Calculated properties

At the r2SCAN+U level, rhombohedral RbMn(NO2)3 (R3) shows a Rb 4p orbital occupancy per atom of 6.0, a DOS-weighted average of E − E_VBM over occupied Rb 4p states of -9.45 eV, a Mn 3d orbital occupancy per atom of 5.2, a DOS-weighted average of E − E_VBM over occupied Mn 3d states of -2.65 eV, a N 2p orbital occupancy per atom of 2.6 and a DOS-weighted average of E − E_VBM over occupied N 2p states of -6.85 eV. At the DFT (r2SCAN) level, tetragonal YbRh2Ge2 (I4/mmm) shows a Ge 4s orbital occupancy per atom of 1.3, an occupied Ge 4s band centre relative to EF of -9.61 eV, a Ge 4p orbital occupancy per atom of 2.7 and an occupied Ge 4p band centre relative to EF of -3.90 eV. According to r2SCAN+rVV10, K3ZnBr5 (I4/mcm) has a K 3p orbital occupancy per atom of 6.0, a DOS-weighted average of E − E_VBM over occupied K 3p states of -12.36 eV, a Zn 3d orbital occupancy per atom of 10, a DOS-weighted average of E − E_VBM over occupied Zn 3d states of -5.89 eV, a Br 4p orbital occupancy per atom of 5.7 and a DOS-weighted average of E − E_VBM over occupied Br 4p states of -1.49 eV. At the DFT (r2SCAN) level, La2YPt4Ge3 (P-4m2) shows a Pt 5d orbital occupancy per atom of 9.0, an occupied Pt 5d band centre relative to EF of -3.72 eV, a Ge 4s orbital occupancy per atom of 1.4, an occupied Ge 4s band centre relative to EF of -9.15 eV, a Ge 4p orbital occupancy per atom of 2.9 and an occupied Ge 4p band centre relative to EF of -3.50 eV. According to DFT (r2SCAN), SrRhIrSn2 (P4/nmm) has a Sn 5p orbital occupancy per atom of 2.8 and an occupied Sn 5p band centre relative to EF of -3.30 eV. At the r2SCAN+rVV10 level, rhombohedral Ga7Te10 (R32) shows a Ga 4s orbital occupancy per atom of 1.2, a DOS-weighted average of E − E_VBM over occupied Ga 4s states of -7.03 eV, a Ga 4p orbital occupancy per atom of 1.9, a Te 5s orbital occupancy per atom of 1.7, a DOS-weighted average of E − E_VBM over occupied Te 5s states of -11.02 eV and a Te 5p orbital occupancy per atom of 4.2. At the DFT (r2SCAN) level, LaIr4Zn8 (I4/mmm) shows a Zn 3d orbital occupancy per atom of 10 and an occupied Zn 3d band centre relative to EF of -7.48 eV. According to DFT (r2SCAN), orthorhombic Hf2NiPt5 (Pbam) has a Hf 5d orbital occupancy per atom of 2.9, an occupied Hf 5d band centre relative to EF of -4.59 eV, a Ni 3d orbital occupancy per atom of 8.9, an occupied Ni 3d band centre relative to EF of -2.22 eV, a Pt 5d orbital occupancy per atom of 8.9 and an occupied Pt 5d band centre relative to EF of -4.54 eV. At the DFT (r2SCAN) level, monoclinic Ga2Ge2O7 (C2/m) shows a Ga 4s orbital occupancy per atom of 0.5, a DOS-weighted average of E − E_VBM over occupied Ga 4s states of -5.75 eV, a Ga 4p orbital occupancy per atom of 0.7, a DOS-weighted average of E − E_VBM over occupied Ga 4p states of -3.48 eV, a Ge 4s orbital occupancy per atom of 0.5 and a DOS-weighted average of E − E_VBM over occupied Ge 4s states of -7.36 eV. At the DFT (r2SCAN) level, orthorhombic TaW3Mo4 (Pmmm) shows a Ta 5d orbital occupancy per atom of 3.9, an occupied Ta 5d band centre relative to EF of -2.58 eV, a W 5d orbital occupancy per atom of 4.8, an occupied W 5d band centre relative to EF of -2.95 eV, a Mo 4d orbital occupancy per atom of 5.3 and an occupied Mo 4d band centre relative to EF of -2.80 eV. At the DFT (r2SCAN) level, orthorhombic NdPdGa (Pnma) shows a Nd 5d orbital occupancy per atom of 2.1, an occupied Nd 5d band centre relative to EF of -2.39 eV, a Pd 4d orbital occupancy per atom of 9.2, an occupied Pd 4d band centre relative to EF of -3.47 eV, a Ga 4s orbital occupancy per atom of 1.2 and an occupied Ga 4s band centre relative to EF of -6.50 eV. According to DFT (r2SCAN), tetragonal La2Pd4As3P (P-4m2) has a La 5d orbital occupancy per atom of 2.1, an occupied La 5d band centre relative to EF of -2.88 eV, a La 4f orbital occupancy per atom of 0.2, an occupied La 4f band centre relative to EF of -2.00 eV, a Pd 4d orbital occupancy per atom of 9.2 and an occupied Pd 4d band centre relative to EF of -3.67 eV. At the r2SCAN+rVV10 level, orthorhombic Rb2AgVSe4 (Fddd) shows a Se 4p orbital occupancy per atom of 4.7 and a DOS-weighted average of E − E_VBM over occupied Se 4p states of -2.08 eV. At the DFT (r2SCAN) level, Heusler Fe2VAl shows a Fe 3d orbital occupancy per atom of 7.0, a DOS-weighted average of E − E_VBM over occupied Fe 3d states of -1.85 eV, a V 3d orbital occupancy per atom of 3.9, a DOS-weighted average of E − E_VBM over occupied V 3d states of -2.55 eV, an Al 3p orbital occupancy per atom of 2.6 and a DOS-weighted average of E − E_VBM over occupied Al 3p states of -3.53 eV. At the DFT (r2SCAN) level, orthorhombic Sr2CaCu (Cmcm) shows a Cu 3d orbital occupancy per atom of 9.9 and an occupied Cu 3d band centre relative to EF of -2.84 eV. At the r2SCAN+U level, monoclinic Mn3NpO6F2 (C2/m) shows a Mn 3d orbital occupancy per atom of 4.9, a DOS-weighted average of E − E_VBM over occupied Mn 3d states of -3.63 eV, a Np 6d orbital occupancy per atom of 1.6, a DOS-weighted average of E − E_VBM over occupied Np 6d states of -4.99 eV, a Np 5f orbital occupancy per atom of 3.6 and a DOS-weighted average of E − E_VBM over occupied Np 5f states of -2.64 eV.